Computed values

Task: estimate the r²SCAN+rVV10 result for ZrSn2Se4Te2 (P3m1) (+1.5% biaxial strain in the (0001) plane).
Answer: theoretical band gap 0.00 eV